At the PET-MAD-S 1.6 (machine-learned potential) level, orthorhombic Al$_4$P$_3$As [Amm2, No. 38] shows a VRH shear modulus G of 45.34 GPa, a Young's modulus (Voigt–Reuss–Hill average) of 113.5 GPa, a Hill-averaged Poisson ratio of 0.252, an empirically estimated Vickers hardness of 6.846 GPa, a v$_L$ (polycrystal) of 7.098 km/s and a polycrystalline transverse sound velocity of 4.088 km/s. According to MACE-MPA-0 (machine-learned potential), monoclinic AgCuBaO$_2$ [C2/c, No. 15] has a VRH shear modulus G of 15.69 GPa, a Young's modulus (Voigt–Reuss–Hill average) of 42.70 GPa, a max. Γ phonon freq. (computed cell) of 565.1 cm⁻¹, a mixing enthalpy with respect to I41/amd BaCu$_2$O$_2$ and I41/amd BaAg$_2$O$_2$ of -6.670 meV per atom, a Hill-averaged Poisson ratio of 0.361 and a v$_L$ (polycrystal) of 3.412 km/s.